Calculated properties

Compound, System, Theory, Remark, Binding energy to a neighbouring Ru vacancy (positive if they attract) [eV]
tin in place of an ruthenium atom in amorphous Ru₅₀Zr₅₀, average over sites, r²SCAN, not checked against measurements; a learned potential made the glass; some hops differ from the host atom's; sites were chosen for an easy hop of the host's atom, 0.09